Simulation summary

| Compound | Case | Method | Remark | eff. coordination no., cation layer 7 from the higher-vacuum-level side | eff. coordination no., cation layer 8 from the higher-vacuum-level side |
|---|---|---|---|---|---|
| M-phase (P21/c) Hf0.5Zr0.5O2 (110) film with 8 layers of metal ions and vacuum on both sides | Hf/Zr alternating plane by plane, after adsorption of 3 HCl per side per 38 Å² cell | r2SCAN+rVV10 | not checked against measurements; sensitive to the arrangement of H | 6.7 | 6.5 |